First-principles data

- orthorhombic ReCoGa4 (space group F222): r2SCAN computed energy band gap 0.60 eV
- Y3SnBr5 (space group C2/m): HSE06 computed energy band gap 0.58 eV